Simulation summary

CsCl-type NiAl bicrystal with P-for-Ni substitution at its Σ5 (310)[001] symmetric tilt boundary, 3.86 solute atoms per nm² by r2SCAN → minimum P–Ni separation 2.21 Å, minimum P–Al separation 2.34 Å, expansion normal to the boundary relative to the clean boundary 0.22 Å